DFT results

A Ga atom (bonded to 4 O at 1.81 to 2.00 Å; 2.6 Å from the defect's centre; 4.6 Å into the amorphous InGaZnO4 from the interface) at a Ga vacancy with added 2 H (charge +1; 2.1 Å into the amorphous InGaZnO4 from the interface) in a stack of amorphous InGaZnO4 capped with amorphous SiO2 was studied in HSE06 ΔSCF (remark: atoms' shifts narrowly missed their lab check; one small model of the interface; includes a wider rearrangement of the stack; an unsure alignment; atoms move off their sites), where its gallium 2p binding energy minus its average over the interior of the amorphous InGaZnO4 lacking the defect equals 1.01 eV.

A Ga atom (neighbours O at 1.83, 1.84 and 1.87 Å; H at 1.59 Å; nearest metal Ga at 2.90 Å; 1.59 Å from the defect) at an O vacancy holding one H (charge +1; as H on metal; the missing O was bonded to 2 Ga and 1 Zn; nearest metals Ga at 1.7 Å, Zn at 2.0 Å, Ga at 2.5 Å, Zn at 2.9 Å and Ga at 3.1 Å) in amorphous Ga-Zn oxide (Ga:Zn = 2:1) was studied in LAK ΔSCF on r2SCAN geometries (remark: not checked against measurements; a learned potential made the glass; includes a lasting rearrangement of the glass; without the cell's charged background, about 0.2 eV higher per unit of positive charge), where its ΔEB(Ga 2p) with respect to the pristine-film Ga average equals -0.15 eV.

A Ga atom (neighbours O at 1.82, 1.88, 1.91 and 1.94 Å; nearest metal Zn at 2.89 Å; 2.55 Å from the defect) at interstitial H (charge +1; as a hydroxyl; nearest metals In at 2.5 Å, In at 2.5 Å, Ga at 2.5 Å, Ga at 2.5 Å and In at 2.9 Å) in amorphous In-Ga-Zn oxide (In:Ga:Zn = 2:1:1) was studied in HSE06 ΔSCF on r2SCAN geometries (remark: not checked against measurements; a learned potential made the glass; without the cell's charged background, about 0.2 eV higher per unit of positive charge), where its ΔEB(Ga 2p) with respect to the pristine-film Ga average equals 0.82 eV.

Within r2SCAN ΔSCF, a Ga atom (with a share of the trapped electrons; neighbours O at 1.88, 1.94 and 1.95 Å; nearest metal In at 2.73 Å; 1.62 Å from the defect) at an O vacancy holding one H (charge -1; as H on metal; the missing O was bonded to 2 In and 1 Ga; nearest metals Ga at 1.6 Å, In at 1.9 Å, In at 2.4 Å, In at 3.1 Å and Ga at 3.1 Å) in non-crystalline In-Ga oxide of metal composition In:Ga = 2:1 (remark: not checked against measurements; a learned potential made the glass; metals trap two of the electrons, and in HSE06 such forms are almost never as stable as charge +1; without the cell's charged background, about 0.2 eV higher per unit of positive charge) is found to have a ΔEB(Ga 2p) with respect to the pristine-film Ga average of -0.51 eV.

Within HSE06 ΔSCF on r2SCAN geometries, a Ga atom (with a share of the trapped electrons; neighbours O at 1.91, 1.94 and 1.95 Å; nearest metal Zn at 2.42 Å; 1.6 Å from the defect) at an O vacancy with one H 2.8 Å away (charge -1; as H on metal; the missing O was bonded to 1 Ga and 2 Zn; the metals nearest to the vacant site are Zn at 1.5 Å, Ga at 1.6 Å, Zn at 1.9 Å, Zn at 3.2 Å and Zn at 3.5 Å) in non-crystalline Ga-Zn oxide of metal composition Ga:Zn = 1:5 (remark: not checked against measurements; a learned potential made the glass; metals trap two of the electrons, and in HSE06 such forms are almost never as stable as charge +1; without the cell's charged background, about 0.2 eV higher per unit of positive charge) is found to have a ΔEB(Ga 2p) with respect to the pristine-film Ga average of -0.35 eV.

A Ga atom (neighbours O at 1.86, 1.89 and 1.92 Å; H at 1.56 Å; nearest metal In at 3.12 Å; 1.56 Å from the defect) at an O vacancy holding one H (charge +1; as H on metal; the missing O was bonded to 1 In and 2 Ga; nearest metals Ga at 1.8 Å, In at 2.3 Å, Ga at 3.0 Å, Ga at 3.6 Å and Ga at 3.7 Å) in non-crystalline In-Ga oxide of metal composition In:Ga = 1:5 was studied in r2SCAN ΔSCF (remark: not checked against measurements; a learned potential made the glass; includes a lasting rearrangement of the glass; without the cell's charged background, about 0.2 eV higher per unit of positive charge), where its ΔEB(Ga 2p) with respect to the pristine-film Ga average equals 0.02 eV.

The Ga(Zr)–La(Zr) complex in monoclinic ZrO2 (charge -2, atom: Ga with 6 O at 1.89 to 2.18 Å, part of the defect) was studied in PBEsol ΔSCF on r2SCAN geometries (remark: such values missed their lab check, which had only other elements), where its Ga 2p XPS chemical shift vs. Ga on the Zr site (q = -1) equals -0.29 eV.

Within r2SCAN ΔSCF on HSE06 geometries, a Ga atom (bonded to 3 N at 1.91 to 2.00 Å and 1 O at 1.94 Å; bonded to the added O; 1.2 Å into the Al0.25Ga0.75N from the interface at the N face (000-1) of Al0.25Ga0.75N) at an N dangling bond (backed by two Al and one Ga) with O in place of the N (charge 0; 1.0 Å into the Al0.25Ga0.75N from the interface at the N face (000-1) of Al0.25Ga0.75N) in a stack of SiO2 on the polar faces of Al0.25Ga0.75N (remark: atoms' shifts narrowly missed their lab check; one small model of the interface) is found to have a XPS binding-energy shift of Ga 2p from the same atom's defect-free value of 0.35 eV.

Within PBEsol ΔSCF on r2SCAN geometries, the Zn(Ga)–v(As) complex in GaAs (charge 0, atom: Ga with 3 As at 2.50 to 2.62 Å and 1 Ga at 2.98 Å, 2.0 Å from the defect) (remark: such values missed their lab check, which had only other elements; one k-point can split like atoms by about 0.3 eV) is found to have a binding-energy shift of the Ga 2p photoemission peak from its position in the defect-free material of -0.17 eV.

Within LAK ΔSCF on r2SCAN geometries, a Ga atom (neighbours O at 1.78, 1.80, 1.87 and 1.90 Å; nearest metal Ga at 2.99 Å; 2.41 Å from the defect) at interstitial H (charge +1; as a hydroxyl; nearest metals Ga at 2.4 Å, Ga at 2.4 Å, Ga at 2.8 Å, Ga at 3.0 Å and Ga at 3.3 Å) in amorphous-phase Ga2O3 (remark: not checked against measurements; a learned potential made the glass; without the cell's charged background, about 0.2 eV higher per unit of positive charge) is found to have a ΔEB(Ga 2p) with respect to the pristine-film Ga average of 0.36 eV.

Within LAK ΔSCF on r2SCAN geometries, a Ga atom (with a share of the trapped electrons; neighbours O at 1.87, 1.88 and 1.92 Å; nearest metal Zn at 2.39 Å; 3.56 Å from the defect) at an O vacancy holding one H (charge -1; as H on metal; the missing O was bonded to 1 In and 3 Zn; nearest metals Zn at 2.0 Å, Zn at 2.2 Å, In at 2.2 Å, Zn at 2.4 Å and Zn at 3.2 Å) in a-InGaZnO (In:Ga:Zn = 2:1:3) (remark: not checked against measurements; a learned potential made the glass; it may ionize in a larger cell; metals trap two of the electrons, and in HSE06 such forms are almost never as stable as charge +1; without the cell's charged background, about 0.2 eV higher per unit of positive charge) is found to have a ΔEB(Ga 2p) with respect to the pristine-film Ga average of -0.74 eV.

Within HSE06 ΔSCF on r2SCAN geometries, a Ga atom (neighbours O at 1.89, 1.95, 1.95, 1.99 and 2.02 Å; nearest metal Ga at 2.92 Å; 1.82 Å from the defect) at an O vacancy (charge +2; the missing O was bonded to 3 Ga; nearest metals Ga at 1.8 Å, Ga at 1.9 Å, Ga at 2.6 Å, Ga at 3.2 Å and Ga at 3.3 Å) in non-crystalline Ga-Zn oxide of metal composition Ga:Zn = 5:1 (remark: not checked against measurements; a learned potential made the glass; includes a lasting rearrangement of the glass; without the cell's charged background, about 0.2 eV higher per unit of positive charge) is found to have a ΔEB(Ga 2p) with respect to the pristine-film Ga average of 0.40 eV.

A Ga atom (bonded to 3 As at 2.45 to 2.57 Å and 1 S at 2.52 Å; bonded to the added S; 2.6 Å into the In0.5Ga0.5As from the interface) at an As dangling bond (backed by one As, one Ga and one In) with S in place of the As (charge 0; 1.3 Å into the In0.5Ga0.5As from the interface) in a stack of Al2O3 on As-terminated In0.5Ga0.5As(001) was studied in r2SCAN ΔSCF on HSE06 geometries (remark: atoms' shifts narrowly missed their lab check; one small model of the interface; the alloy is an ordered stand-in), where its XPS binding-energy shift of Ga 2p from the same atom's defect-free value equals 0.11 eV.

A Ga atom (bonded to 3 N at 1.94 Å; 2.0 Å from the defect's centre; 6.1 Å into the Al0.25Ga0.75N from the interface at the N face (000-1) of GaN) at an N vacancy (charge +1; 6.1 Å into the Al0.25Ga0.75N from the interface at the Ga face (0001) of GaN) in a stack of pseudomorphic Al0.25Ga0.75N on GaN(0001) was studied in r2SCAN ΔSCF on HSE06 geometries (remark: atoms' shifts narrowly missed their lab check; one small model of the interface; the alloy is an ordered stand-in; includes this model's interface dipole), where its ΔEB(Ga 2p) with respect to the mean EB inside the GaN without the defect equals 0.59 eV.

Within LAK ΔSCF on r2SCAN geometries, a Ga atom (neighbours O at 1.84, 1.86 and 1.89 Å; H at 1.52 Å; nearest metal In at 3.05 Å; 1.52 Å from the defect) at an O vacancy with one H 2.2 Å away (charge -1; as H on metal; the missing O was bonded to 2 In and 2 Ga; the metals nearest to the vacant site are In at 1.5 Å, Zn at 1.7 Å, In at 2.3 Å, Ga at 2.8 Å and Ga at 3.7 Å) in amorphous In-Ga-Zn oxide (In:Ga:Zn = 4:2:3) (remark: not checked against measurements; a learned potential made the glass; metals trap two of the electrons, and in HSE06 such forms are almost never as stable as charge +1; without the cell's charged background, about 0.2 eV higher per unit of positive charge) is found to have a ΔEB(Ga 2p) with respect to the pristine-film Ga average of -0.07 eV.

Within LAK ΔSCF on r2SCAN geometries, a Ga atom (neighbours O at 1.93, 1.98, 2.00, 2.08 and 2.18 Å; H at 1.63 Å; nearest metal In at 3.12 Å; 1.63 Å from the defect) at interstitial H (charge -1; as H on metal; nearest metals Ga at 1.6 Å, Ga at 1.6 Å, Ga at 2.5 Å, Ga at 3.1 Å and Ga at 3.3 Å) in a-InGaZnO (In:Ga:Zn = 1:4:1) (remark: not checked against measurements; a learned potential made the glass; usually not the lowest form at this charge; includes a lasting rearrangement of the glass; without the cell's charged background, about 0.2 eV higher per unit of positive charge) is found to have a ΔEB(Ga 2p) with respect to the pristine-film Ga average of -0.13 eV.